ordered PtGe$_{0.25}$Si$_{0.75}$ (Pm)
functional: RPBE
remark: doubtful: it includes the strain energy of another functional's geometry
formation energy: -0.6 eV/atom

indium aluminum phosphide (InAl$_2$P$_3$) (P3m1)
functional: GGA-PBE
remark: doubtful: it includes the strain energy of another functional's geometry
formation energy: -0.5 eV/atom

Cu$_4$OS (P-43m)
functional: r²SCAN
formation energy: -0.3 eV/atom

GeSi2 (C2/c)
functional: GGA-PBE
formation energy: 0.0 eV/atom

ordered Sc$_{0.5}$In$_{0.125}$Ga$_{0.375}$N (P2/m)
functional: GGA-PBE
remark: doubtful: it includes the strain energy of another functional's geometry
formation energy: -1.0 eV/atom

Al$_3$AsBi$_3$In$_3$P$_2$ (Cm)
functional: PET-OMat-S+D3(BJ) (machine-learned potential)
formation energy: 0.0 eV/atom

ordered PbS$_{0.125}$Se$_{0.375}$Te$_{0.5}$ (C2/m)
functional: PET-MAD-S 1.6 (machine-learned potential)
formation energy: -0.6 eV/atom

SrMg$_3$ intermetallic (P6$_3$/mmc)
functional: LDA
formation energy: -0.1 eV/atom

GaAlAsP (Cm)
functional: revPBE+D3(BJ)
remark: doubtful: it includes the strain energy of another functional's geometry
formation energy: -0.4 eV/atom

HfSnS2Se2 (C2/m), sheet, 1 layer
functional: LDA
remark: doubtful: it includes the strain energy of another functional's geometry
formation energy: -0.9 eV/atom

Br$_2$Cl$_6$Li$_6$V (Fm-3m)
functional: r²SCAN
formation energy: -1.9 eV/atom

TiMo intermetallic (Cmmm)
functional: GGA-PBE
formation energy: -0.1 eV/atom

NbSe$_2$Te$_6$W$_3$ (Pm), 2D form, 1 layer
functional: PBE+D3(BJ)
formation energy: -0.2 eV/atom

Sn3Si4Ge (Cm)
functional: PET-MAD-S 1.6 (machine-learned potential)
formation energy: 0.2 eV/atom

CClGa (P-3m1)
functional: rev-vdW-DF2
formation energy: -0.2 eV/atom

scandium indium copper oxide (Sc$_2$InCu$_3$O$_6$) (C2/m)
functional: r²SCAN
formation energy: -2.2 eV/atom